First-principles data

r2SCAN+rVV10 predicts that C14H8N6Ni2 (space group C2/c) has a calculated band-gap energy of 2.59 eV.
r²SCAN gives AgZn6Ga5 (space group Pmmm) a Vzz at the Ag nucleus of -1.76 ×10²¹ V/m² and a η of the EFG at Ag of 0.12.